Simulation summary

Compound	Space group	System	Theory	Remark	Result
Al4P3As	Cm	(010) surface, 5.9 Å film	PBE+D3(BJ)	-	calculated minimum vertical band gap 0.298 eV
Pb4C3Ge	P3m1	-	r2SCAN	-	calculated band gap 0.00 eV
monoclinic ZrHf2S6	#12	-	PBE	-	hole effective mass m_h* harmonically averaged over directions 0.652 m_0
(100) orthorhombic BAlN2 surface	#31	9.9 Å film	PBE	-	valence band maximum below the vacuum level 5.12 eV
CaBe2Ge2	P4/nmm	(100) surface, 12.1 Å film	r2SCAN+D3(BJ)	doubtful: it includes the strain energy of another functional's geometry	surface energy per unit area 1.19 J/m^2
InGa2Al2Sb5	Cm	-	PET-OMat-S (machine-learned potential)	-	compression modulus 43 GPa
trigonal WNbS3Se	#156	bromine substituting for sulfur (Br_S) (site 3 of 3), 16.7% Br	LDA	-	electronic density of states near the Fermi level (within about 0.4 eV) 0.522 states/eV per atom
(100) tetragonal Mn2Sb surface	#129	3.9 Å film	MACE-MPA-0 (machine-learned potential)	not the ground state	surface energy per unit area 1.02 J/m^2